Calculated properties

rev-vdW-DF2 gives Si2Cl6* → SiCl2SiCl3* + Cl* on Si-terminated IrSi(011) (b < a < c) with 10.2 P nm⁻² preadsorbed (surface cell area 1.57 nm²) (remark: the saddle has no imaginary mode on a rigid slab; DFT didn't follow the whole path) a length of the breaking Si-Cl bond in the transition state of 3.04 angstrom, a Bader charge on the adsorbate in the transition state (net) of -0.14 e and a zero-point energy correction to the forward activation energy of -0.02 eV.